Within r2SCAN+rVV10, ZnInAsTe (R3m) is found to have an electron DOS mass m$_{de}$ of 0.058 mₑ, a N$_c$ at 300 K of 3.5e+17 per cm³, a ΔE to next CB of 1.36 eV, an effective mass of a hole (m*$_h$) of 0.48 mₑ, a m*$_{DOS}$,h of 1.4 mₑ and an effective density of states at the valence band edge at 300 K of 4.3e+19 per cm³.
BaMn$_2$V$_2$O$_8$ (R-3) was studied in r2SCAN+U, where its electron DOS mass m$_{de}$ equals 14 mₑ, its N$_c$ at 300 K equals 1.4e+21 per cm³, its CB1–CB2 separation within the CBM spin channel equals 0.10 eV, its effective mass of a hole (m*$_h$) equals 4.0 mₑ, its m*$_{DOS}$,h equals 9.2 mₑ and its effective density of states at the valence band edge at 300 K equals 7e+20 per cm³.
potassium yttrium pentafluoride (K$_2$YF$_5$) (Pnma) was studied in r2SCAN, where its electron DOS mass m$_{de}$ equals 0.56 mₑ, its N$_c$ at 300 K equals 1e+19 per cm³, its ΔE to next CB equals 0.67 eV, its effective mass of a hole (m*$_h$) equals 19 mₑ, its m*$_{DOS}$,h equals 17 mₑ and its effective density of states at the valence band edge at 300 K equals 1.8e+21 per cm³.
RbFe(SO$_4$)$_2$ (C2/m) was studied in r2SCAN+U, where its electron DOS mass m$_{de}$ equals 22 mₑ, its N$_c$ at 300 K equals 2.6e+21 per cm³, its CB1–CB2 separation within the CBM spin channel equals 0.04 eV, its effective mass of a hole (m*$_h$) equals 6.9 mₑ, its m*$_{DOS}$,h equals 7.4 mₑ and its effective density of states at the valence band edge at 300 K equals 5.1e+20 per cm³.
Cs$_3$CeAc$_3$S$_8$ (R-3m) was studied in r2SCAN+rVV10, where its electron DOS mass m$_{de}$ equals 27 mₑ, its N$_c$ at 300 K equals 3.5e+21 per cm³, its ΔE to next CB equals 0.15 eV, its effective mass of a hole (m*$_h$) equals 1.7 mₑ, its m*$_{DOS}$,h equals 4.8 mₑ and its effective density of states at the valence band edge at 300 K equals 2.7e+20 per cm³.
Within r2SCAN, MnGa$_2$Se$_2$S$_2$ (C2) is found to have an electron DOS mass m$_{de}$ of 1.8 mₑ, a N$_c$ at 300 K of 5.9e+19 per cm³, a CB1–CB2 separation within the CBM spin channel of 0.09 eV, an effective mass of a hole (m*$_h$) of 2.3 mₑ, a m*$_{DOS}$,h of 4.3 mₑ and an effective density of states at the valence band edge at 300 K of 2.2e+20 per cm³.
LaHgO2Cl (P21/m) was studied in r2SCAN, where its electron DOS mass m$_{de}$ equals 0.71 mₑ, its N$_c$ at 300 K equals 1.5e+19 per cm³, its ΔE to next CB equals 0.84 eV, its effective mass of a hole (m*$_h$) equals 3.2 mₑ, its m*$_{DOS}$,h equals 4.8 mₑ and its effective density of states at the valence band edge at 300 K equals 2.6e+20 per cm³.
Within r2SCAN+U, BiMnO4 (P2/c) is found to have an electron DOS mass m$_{de}$ of 2.8 mₑ, a N$_c$ at 300 K of 1.2e+20 per cm³, a CB1–CB2 separation within the CBM spin channel of 0.04 eV, an effective mass of a hole (m*$_h$) of 3.0 mₑ, a m*$_{DOS}$,h of 5.9 mₑ and an effective density of states at the valence band edge at 300 K of 3.6e+20 per cm³.